Compound	Space group	System	Method	Remark	WF [eV]
Pt2NiCuAl6	P3m1, #156	(11-20)-oriented surface, 6.2 Å film	DFT (LDA)	-	4.71
VW	Fd-3m, #227	(111)-oriented surface, 14.1 Å film	hybrid DFT (HSE06)	-	3.84
CoNiZn2	Fm-3m	(110) surface, 8.0 Å film	DFT-PBEsol	-	4.68
Ca5LaN4	C2/m, #12	(010)-oriented surface, 7.2 Å film	WC	-	0.72
ScPdGa	Pnma, #62	(001)-oriented surface, 7.5 Å film	DFT-PBEsol	-	4.36
MnAl	I4_1/amd, #141	(101)-oriented surface, 6.6 Å film	PBEsol+SOC	-	4.08
Pt5Pd4	Immm, #71	(001)-oriented surface, 11.7 Å film	DFT-PBEsol	-	5.60
Fe2Pt3	Fdd2, #43	(010)-oriented surface, 9.7 Å film	MS-PBEl	doubtful: the cells may differ in a second way, such as a distortion that only some of them made, so their differences needn't come from the stated change	4.51